DFT results

Calculations on a ZnCuRhHf(110) slab (F-43m, No. 216) (film thickness 8.7 Å) with r²SCAN yield a near-Fermi-level density of states (DOS, window half-width ≈ 0.2 eV) of 0.474 states/eV per atom.

With LDA, we obtain for a Sn4NiCo(11-20) slab (R-3m, No. 166) (film thickness 4.3 Å) a near-Fermi-level density of states (DOS, window half-width ≈ 0.2 eV) of 0.803 states/eV per atom.